DFT results

SevenNet-0 (machine-learned potential) run on As6 Mo1 Ta1 W4 (P3m1, No. 156), -1.6% uniaxial deformation along [0001] finished: V/N = 18.1 Å^3/atom
HSE06 hybrid DFT run on Hf2 Mn2 Si4 V1 Zr1 (Cm, No. 8), +1.6% uniaxial deformation along [010] finished: computed band-gap energy = 0.00 eV
r2SCAN+D3(BJ) run on C2 N2 Te1 (Cmce, No. 64), pressure: 1.5 GPa finished: V/N = 19.6 Å^3/atom
MACE-MPA-0+D3(BJ) (machine-learned potential) run on Ca3 N1 P2 Y1 (Immm, No. 71) finished: shear modulus (VRH average) = 46.19 GPa, VRH-averaged elastic modulus E = 113.5 GPa, ν (Hill average) = 0.228, longitudinal sound velocity v_l (polycrystalline) = 6.464 km s⁻¹, transverse wave speed c_T in a polycrystalline solid = 3.836 km s⁻¹, elastic Debye temperature θ_D = 454.5 K
PET-OMat-S (machine-learned potential) run on Ag1 Ir8 (I4/mmm, No. 139) finished: V/N = 15.2 Å^3/atom
SevenNet-0+D3(BJ) (machine-learned potential) run on C20H8Se2 (P21/c, No. 14) (remark: doubtful: it relaxed to a cell whose proportions differ from the given one's by over 8%) finished: B_0 = 10 GPa
rev-vdW-DF2 run on HgBr2 (mercury dibromide) (Cmc21, No. 36) (remark: without LO-TO splitting) finished: highest-frequency Γ mode without LO–TO splitting = 228 cm⁻¹
PBEsol+SOC run on Ag3 Al3 Co2 (P4/mmm, No. 123), pressure: 2.5 GPa finished: magnetization M = 0.10 μB/atom
MS1 run on Li4Sc3InTe8 (C2/m) (remark: doubtful: it includes the strain energy of another functional's geometry) finished: E_f = -1.06 eV per atom
HSE06 hybrid DFT run on Ag1 As1 Na2 S4 (I-4, No. 82) finished: lattice constant a = 7.109 Å, c-axis lattice parameter = 7.431 Å, mass density = 3.157 g/cm3, average nearest-neighbor distance ⟨d_NN⟩ = 2.409 Å
r2SCAN meta-GGA run on Ga2 La1 Pd2 Pt1 (Cmmm, No. 65), under biaxial strain of -2.4% in the (010) plane finished: D(E) averaged from about 0.2 eV below to about 0.2 eV above E_F = 0.471 states/eV per atom, strain energy per atom = 17.84 meV/atom, average in-plane stress (tensile positive) = -6.620 GPa
rev-vdW-DF2 run on Pt2 Se6 Zr1 (P-31m, No. 162) finished: computed E_g^dir = 0.637 eV
HSE06 hybrid DFT run on Bi1 In2 La1 O6 (Pmn21, No. 31), under biaxial strain of -1% in the (010) plane finished: lowest photon energy hν with α ≥ 10 μm⁻¹ = 4.603 eV, reflectivity at 589 nm = 15.85 %, index of refraction at 589 nm = 2.323, optical extinction coefficient at a wavelength of 589 nm = 0.000, index of refraction at 193 nm = 2.647, optical extinction coefficient at a wavelength of 193 nm = 1.290
r2SCAN+rVV10 run on Al1 Co1 Cu1 Ni1 (P4mm, No. 99), same cell size and shape as RuNiCuAl finished: magnetization M = 0.53 μB/atom
DFT-LDA run on Bi1 Cr2 Te6 (P-31m, No. 162) finished: V/N = 26.4 Å^3/atom
DFT (PBEsol) run on Cr1 Mn1 W2 (Fm-3m, No. 225), same cell size and shape as Nb2CrMn finished: elastic stiffness c12 = 153.0 GPa, elastic stiffness c44 = 95.40 GPa, largest local spin magnetic moment μ_spin = 0.205 μ_B, ν (Hill average) = 0.305, longitudinal sound velocity v_l (polycrystalline) = 5.125 km s⁻¹, transverse wave speed c_T in a polycrystalline solid = 2.713 km s⁻¹